{"compound": "hexagonal boron nitride", "system": "substitutional oxygen on the nitrogen site adjacent to nitrogen on the boron site (O_N–N_B), at the measured lattice, charge 0, spin 1/2, about Cs symmetry, nucleus: B with 1 O at 1.37 Å and 2 N at 1.43 to 1.45 Å, 2.9 Å from the atom with the most spin, mean of 2 alike", "method": "HSE06 hybrid DFT", "¹¹B quadrupolar coupling constant C_Q [MHz]": 3.68, "asymmetry of the EFG tensor": 0.23, "Voronoi spin population of the atom [electrons]": 0.002, "p-orbital spin population in the atom's PAW sphere [electrons]": 0.002}